YGaGe (P3m1); r²SCAN; density of states N(E) averaged over approximately E_F ± 0.2 eV: 0.148 states/eV per atom
Au2AgIn (I-4m2), (100) surface, 10.2 Å film; LDA (remark: doubtful); density of states N(E) averaged over approximately E_F ± 0.2 eV: 0.303 states/eV per atom
YNi2CuGa4 (R-3m), (11-20) surface, 4.1 Å film; vdW-DF2; density of states N(E) averaged over approximately E_F ± 0.2 eV: 0.660 states/eV per atom
Mg3Y3CuGe2 (P-62m), (10-10) surface, 12.4 Å film; r²SCAN; density of states N(E) averaged over approximately E_F ± 0.2 eV: 0.454 states/eV per atom